Calculations on Mo2 Ta1 W5 in Pbam, orthorhombic with r2SCAN yield an interband contribution to ε_2 at 0.5 eV of 28, an interband contribution to ε_2 at 0.75 eV of 23, an interband contribution to ε_2 at 1 eV of 26, an interband contribution to ε_2 at 1.25 eV of 31, an interband contribution to ε_2 at 1.5 eV of 32 and an interband contribution to ε_2 at 2 eV of 22.

Calculations on YScPtZn in F-43m with r2SCAN yield an interband contribution to ε_2 at 3 eV of 5.4 and an interband contribution to ε_2 at 5 eV of 11.